{"formula": "Cu2O", "sg": "Pn-3m", "case": "neutral F interstitial, 24-atom cell", "xc": "LDA+U", "remark": "doubtful", "net spin moment of the cell [μB]": 0.967}